Calculations on B6N5As in P-62m with rev-vdW-DF2 yield a volume of 10.3 Å³/atom.